Sr2MgSb2 (Cmc21) / AM05 / ΔH_f -0.90 eV atom⁻¹
MoVP (P-62m) / LDA (remark: doubtful: it includes the strain energy of another functional's geometry) / ΔH_f -0.66 eV atom⁻¹
W3Pt6CoCu2 (Cmmm) / PBEsol / ΔH_f -0.21 eV atom⁻¹
InAl2SbAs2 (Immm) / HSE06 / ΔH_f -0.10 eV atom⁻¹